Calculated properties

Within GGA-PBEsol, cubic CdTe (space group F-43m, cubic) (tensile axis ∥ [210], all other σij = 0) (remark: the same calculation in r2SCAN missed its lab check) is found to have a tensile σ_ideal (first true-stress peak) of 5.56 GPa. Within BEEF-vdW on rev-vdW-DF2 geometries, an ordered monolayer of the phosphonic acid C10H6F17O3P (R-PO(OH)2 → RPO3H* + ½ H2, R = 1H,1H,2H,2H-perfluorodecyl) on unmodified platinum (111) (grafting density 3.75 molecules/nm², 1 per simulation cell) (remark: this kind of calculation missed its lab check; such changes were mostly too negative) is found to have a work-function modification Δϕ due to the coating of 0.21 eV. The Cl-Sr pair (Cl_O–Sr_Zr) in monoclinic ZrO2 (charge -2, spin 1/2, on the O site with 3 Zr at a mean 2.09 Å, about C1 symmetry, nucleus: Sr with 6 O at 2.28 to 2.52 Å and 1 Cl at 2.74 Å, part of the defect, 3.64 Å from the atom with the most spin) was studied in DD-PBE0 on HSE06 geometries (remark: the isotropic part lacks core polarization), where its isotropic ⁸⁷Sr hyperfine coupling constant equals 0.32 MHz and its b(⁸⁷Sr) (hyperfine convention A∥ = a + 2b) equals -0.08 MHz. O on C's site with added H near the interface of nitrided SiO2 on the polar faces of 4H-SiC (depth 0.9 Å into 4H-SiC measured from interface 1, the (0001) Si face of 4H-SiC facing nitrided SiO2) was studied in r²SCAN (remark: one site in one model; a metastable level in HSE06; the same calculation in HSE06 missed its lab check), where its thermodynamic transition level ε(+3/+2) relative to the 4H-SiC valence band maximum equals 0.52 eV, its thermodynamic transition level ε(+2/+1) relative to the 4H-SiC valence band maximum equals 0.15 eV, its thermodynamic transition level ε(+1/0) relative to the 4H-SiC valence band maximum equals 2.23 eV and its thermodynamic transition level ε(0/-1) relative to the 4H-SiC valence band maximum equals 2.30 eV. Within HSE06 (relaxed in HSE06), H_i in a-Al-Sn-Zn-O (Al:Sn:Zn = 1:2:4) (mean value over the sites) (remark: a learned potential made the glass; not checked against measurements; the RPA puts such levels lower in energy; some of its traps are shallow in r2SCAN, and may ionise in a larger cell) is found to have an Ec − ε(+1/-1) of -0.20 eV. Within r2SCAN+rVV10, a gain peak (mostly the O-H stretch of hydrogen-bonded OH bonded to Si; the higher in wavenumber of 2 such) in the infrared difference spectrum (after less before, reacting groups only, field normal to the surface, 20 cm-1 line width) of the step O-Hf(C5H5)(NMe2)2* → O-HfH(C5H5)(NMe2)* + MeN=CH2 (earlier: HfCp(NMe2)3 binds at O-H and loses NMe2 as HNMe2) on hydroxylated α-cristobalite SiO2(101) (single silanols, 4.9 OH/nm²) (1.6 nm² supercell) (remark: such values missed their lab check in r2SCAN+rVV10; the product may have lower forms) is found to have a harmonic frequency of 3542 cm-1. a free-standing GeO2(110) thin film (rutile, P42/mnm, 4 cation layers) (2 adsorbed HCl per face in a 2×1 cell (36 Å²)) was studied in r2SCAN+rVV10 (remark: not checked against measurements), where its average cation Bader charge in cation layer 1 from the surface (averaged over both surfaces) equals 2.53 e and its average cation Bader charge in cation layer 2 from the surface (averaged over both surfaces) equals 2.59 e. Within RPBE, the C-F pair (C_S–F_S) in 2H-MoS2 (2H polytype, at the measured lattice, charge 0, C3v symmetry, local vibrational mode: the 2nd highest of 2, 2-fold degenerate) is found to have a harmonic vibrational frequency of 628 cm-1.